Calculated properties

r2SCAN run on tetragonal Ti2CrCoRh2Al2 [P-4m2, tetragonal] finished: magnetisation = 0.11 T, spin polarisation at Fermi level = -97 %
r2SCAN run on tetragonal Sc4FePd3 [P4/mmm, tetragonal] finished: magnetisation = 0.10 T, spin polarisation at Fermi level = -21 %
r2SCAN+rVV10 run on rhombohedral K3Ce3HfSe8 [R-3m, rhombohedral] finished: magnetisation = 0.073 T
r2SCAN+rVV10 run on monoclinic Pb2U3Se8 [C2/m, monoclinic] finished: magnetisation = 0.17 T, spin polarisation at Fermi level = 100 %
r2SCAN run on orthorhombic Fe2Rh [Cmcm, orthorhombic] finished: magnetisation = 2.12 T, spin polarisation at Fermi level = -40 %
r2SCAN run on CaFe3Al9 [C2/m] finished: magnetisation = 0.30 T, spin polarisation at Fermi level = -16 %
r2SCAN run on monoclinic TlGdP4O12 [C2/c, monoclinic] finished: magnetisation = 0.33 T
r2SCAN run on orthorhombic Sr2MgIn [Cmcm, orthorhombic] finished: magnetisation = 0.048 T, spin polarisation at Fermi level = 26 %
r2SCAN run on tetragonal PuRhIrGe2 [I-4m2, tetragonal] finished: magnetisation = 0.72 T, spin polarisation at Fermi level = 30 %
r2SCAN run on rhombohedral Ba4Nb2TcO12 [R3m, rhombohedral] finished: magnetisation = 0.043 T
r2SCAN run on monoclinic CaCu2GaF8 [C2/m, monoclinic] finished: magnetisation = 0.076 T, spin polarisation at Fermi level = -100 %
r2SCAN+rVV10 run on monoclinic Na2Ca3PaSe6 [C2/m, monoclinic] finished: magnetisation = 0.038 T